Computed values

Crystal  Symmetry  Method  Result
SrMn2Sb2  P-3m1  r²SCAN+rVV10  nearest-neighbour Mn–Sb distance 2.71 Å; nearest-neighbour Sr–Sb distance 3.34 Å
ScZr2Zn2  Cmcm  r2SCAN  reflectivity at 450 nm 55 %; reflectivity at 550 nm 56 %; reflectivity at 633 nm 54 %; reflectivity at 650 nm 55 %
K4PbSi2Se6  C2  r²SCAN+rVV10  ΔH_f -1.09 eV per atom
Ag₆MgS₄  P4₂/nmc  r2SCAN  electron effective mass in the ab plane 0.28 m_e; effective electron mass in the c direction 0.27 m_e